Crystal  Symmetry  Case  Theory  Remark  Result  measured
ordered Hf₀.₅Zr₀.₅O₂  No. 59  -  DFT-r2SCAN  -  lattice parameter a 3.582 Å; b-axis length 3.582 Å; lattice parameter c 10.40 Å; crystallographic density Dx 8.307 g cm⁻³; mean nearest-neighbour (NN) spacing 2.064 Å; min. O–1NN distance 2.057 Å  -
ZrTiCrN3  P3m1  -  DFT-PBE  not the ground state  DOS near EF (about ±0.2 eV) 0.378 states/eV per atom; spin polarisation in the vicinity of the Fermi level 2.62 %; largest local magnetic moment (spin contribution) 2.312 μ_B  -
cubic perovskite yttrium monoaluminate  -  under 5 GPa  HSE06@PBE  -  calculated Eg^dir 5.410 eV  -
YNiBO4  Pnma  -  PBE+U  -  lattice parameter a 9.745 Å; b-axis length 3.490 Å; lattice parameter c 9.553 Å  -
PtB (platinum monoboride)  No. 194  -  DFT-PBEsol  -  DOS near EF (about ±0.2 eV) 0.400 states/eV per atom; avg. Fermi velocity vF 5.678 10⁵ m/s  -
Ga5AlP6  P3m1  -  GFN1-xTB (tight binding)  -  V/N 22.4 A^3/atom  -
SiC (carborundum)  No. 194  under 10 GPa  CHGNet 0.3.0 (machine-learned potential)  -  enthalpy relative to the zinc-blende phase 558.1 meV atom⁻¹  -
Ru5Pt  P-6m2  +0.75% biaxial strain in the (0001) plane  DFT-PBE  -  DOS near EF (about ±0.2 eV) 0.978 states/eV per atom; strain-induced change in total energy 2.745 meV atom⁻¹; ⟨σ∥⟩ (tension positive) 4.301 GPa  -
GeSiCSn  Pmm2  -  PET-OMat-S (machine-learned potential)  -  V/N 18.8 A^3/atom  -
hcp elemental tin  No. 194  -  PBE+rVV10L  doubtful  avg. Fermi velocity vF 12.81 10⁵ m/s  -
cubic barium difluoride  -  -  GW (G₀W₀@PBE)  -  calculated Eg^dir 9.759 eV  smallest direct gap = 11.0 eV (fluorite, single crystal, Γ15-Γ1 interband transition, above exciton peak, reflection spectra)
BaSrTi2O6  P4mm  +3% biaxial strain in the (001) plane, other dimensions held  DFT-PBEsol  doubtful  mh* (harmonic average over directions) 1.232 m₀  -